Simulation summary

Compound; Theory; Remark; Result
trigonal La2O3(0001) on a fcc Rh(111) substrate; r2SCAN+rVV10; this method missed its lab check; out-of-plane optical permittivity ε∞,⊥ of the film 4.42
Pb(001) coating on BaO-terminated cubic perovskite-structured BaTiO3(001); r2SCAN+rVV10; this method failed a lab check: a work of adhesion's change between two substrates; "work of separation 0.37 J/m^2; adhesion work (no more than twice the surface energy of the metal) 0.37 J/m^2; equilibrium contact angle 101 deg"